Calculated properties

DFT (LDA) predicts that a (110)-oriented surface of LaTiSi$_{2}$ (lanthanum titanium silicide) (Pmn2$_{1}$) (10.1 Å film) (remark: doubtful: it includes the strain energy of another functional's geometry) has a γ$_{surf}$ of 1.25 J m⁻².